A Sn atom occupying a Te lattice site in 2H-MoTe$_2$ (Δμ$_i$ = 0 for all elements, relative to the elemental phases) was studied in HSE06 hybrid DFT (remark: not checked against measurements), where its midgap formation energy equals 1.99 eV, its favored charge state for the Fermi level at the gap center equals 0.00 e, its formation energy E$_f$ of the defect with charge 0 for a Fermi level at the top of the valence band equals 1.99 eV, its formation energy E$_f$ of the defect with charge -1 for a Fermi level at the top of the valence band equals 2.68 eV and its formation energy E$_f$ of the defect with charge -2 for a Fermi level at the top of the valence band equals 3.64 eV.

Within rev-vdW-DF2 with HSE06 band edges, a Sb atom occupying a Sn lattice site in α-SnO (Δμ$_i$ = 0 for all elements, relative to the elemental phases) (remark: an unsure finite-size correction; not checked against measurements) is found to have a midgap formation energy of 0.98 eV and a favored charge state for the Fermi level at the gap center of 1 e.

An Al atom occupying a Si lattice site in 3C-SiC (Δμ$_i$ = 0 for all elements, relative to the elemental phases) was studied in r²SCAN with HSE06 band edges (remark: not checked against measurements), where its midgap formation energy equals 1.34 eV and its favored charge state for the Fermi level at the gap center equals -1 e.

A Si atom occupying a Cd lattice site in wurtzite CdS [P6$_3$mc] (Δμ$_i$ = 0 for all elements, relative to the elemental phases) was studied in r²SCAN+rVV10 with HSE06 band edges (remark: not checked against measurements), where its midgap formation energy equals 0.53 eV and its favored charge state for the Fermi level at the gap center equals 2 e.

A F interstitial in ordered Hf$_{0.5}$Zr$_{0.5}$O$_2$ [P$\bar{1}$] (atomically ordered alloy, each species in equilibrium with its pure elemental phase) was studied in HSE06 hybrid DFT (remark: a lower state may be missing; not checked against measurements), where its midgap formation energy equals -1.13 eV, its favored charge state for the Fermi level at the gap center equals -1 e and its formation energy E$_f$ of the defect with charge -1 for a Fermi level at the top of the valence band equals 1.59 eV.

Within r²SCAN with HSE06 band edges, a Ni atom occupying an In lattice site in hexagonal InN (Δμ$_i$ = 0 for all elements, relative to the elemental phases) (remark: an unsure finite-size correction; not checked against measurements) is found to have a midgap formation energy of 2.14 eV and a favored charge state for the Fermi level at the gap center of 0.00 e.

Within rev-vdW-DF2 with HSE06 band edges, an Y atom occupying a Zr lattice site in t-ZrO$_2$ (Δμ$_i$ = 0 for all elements, relative to the elemental phases) (remark: not checked against measurements) is found to have a midgap formation energy of 0.39 eV and a favored charge state for the Fermi level at the gap center of -1 e.

Within r²SCAN with HSE06 band edges, a Pd atom occupying a Hf lattice site in o-HfO$_2$ [Pca2$_1$] (Δμ$_i$ = 0 for all elements, relative to the elemental phases) (remark: not checked against measurements) is found to have a midgap formation energy of 10.10 eV and a favored charge state for the Fermi level at the gap center of -2 e.

W on Al's site in YAG (Y3Al5O12) [Ia-3d] (on the 16a site with 6 O neighbours at a mean 1.92 Å, with the pure elements as reservoirs) was studied in rev-vdW-DF2 with HSE06 band edges (remark: not checked against measurements), where its midgap formation energy equals 4.28 eV and its favored charge state for the Fermi level at the gap center equals 2 e.

Within r²SCAN+rVV10 with HSE06 band edges, a P atom occupying a Sb lattice site in antimonselite (Sb$_2$Se$_3$) (at the 4c position, 6 × Se at ⟨d⟩ = 2.95 Å, Δμ = 0 for every species exchanged, relative to its elemental phase) (remark: not checked against measurements) is found to have a midgap formation energy of 0.82 eV and a favored charge state for the Fermi level at the gap center of 0.00 e.

A Be atom occupying a Si lattice site in α-Si$_3$N$_4$ [P31c] (at the 6c position, 4 × N at ⟨d⟩ = 1.73 Å, Δμ = 0 for every species exchanged, relative to its elemental phase) was studied in HSE06 hybrid DFT (remark: not checked against measurements), where its midgap formation energy equals 0.76 eV, its favored charge state for the Fermi level at the gap center equals -2 e, its formation energy E$_f$ of the defect with charge 0 for a Fermi level at the top of the valence band equals 4.50 eV, its formation energy E$_f$ of the defect with charge -1 for a Fermi level at the top of the valence band equals 5.27 eV and its formation energy E$_f$ of the defect with charge -2 for a Fermi level at the top of the valence band equals 6.89 eV.

Within HSE06 hybrid DFT, a Fe interstitial in h-BN [P6$_3$/mmc] (Δμ$_i$ = 0 for all elements, relative to the elemental phases) (remark: a lower state may be missing; a hybrid suits this metal reservoir poorly; not checked against measurements) is found to have a midgap formation energy of 3.09 eV, a favored charge state for the Fermi level at the gap center of 1 e, a formation energy E$_f$ of the defect with charge +2 for a Fermi level at the top of the valence band of -0.60 eV, a formation energy E$_f$ of the defect with charge +1 for a Fermi level at the top of the valence band of 0.33 eV and a formation energy E$_f$ of the defect with charge 0 for a Fermi level at the top of the valence band of 3.70 eV.

A Ti interstitial in 2H-WSe$_2$ (Δμ$_i$ = 0 for all elements, relative to the elemental phases) was studied in r²SCAN+rVV10 with HSE06 band edges (remark: a lower state may be missing; not checked against measurements), where its midgap formation energy equals 1.78 eV and its favored charge state for the Fermi level at the gap center equals 2 e.

Al on B's site in cubic BAs [F-43m] (with the pure elements as reservoirs) was studied in HSE06 hybrid DFT (remark: not checked against measurements), where its midgap formation energy equals 1.01 eV, its favored charge state for the Fermi level at the gap center equals 0.00 e and its formation energy E$_f$ of the defect with charge 0 for a Fermi level at the top of the valence band equals 1.01 eV.

Within r²SCAN with HSE06 band edges, a Pt atom occupying a Ti lattice site in anatase TiO$_2$ [I4$_1$/amd] (optimal growth conditions for doping, Pt at 0 eV and Ti at -7.8 eV on a chemical-potential scale where the pure elements are 0) (remark: not checked against measurements) is found to have a midgap formation energy of 1.45 eV.

Bi on As's site in zinc-blende GaAs [F-43m] (with the pure elements as reservoirs) was studied in r²SCAN with HSE06 band edges (remark: not checked against measurements), where its midgap formation energy equals 1.35 eV and its favored charge state for the Fermi level at the gap center equals 0.00 e.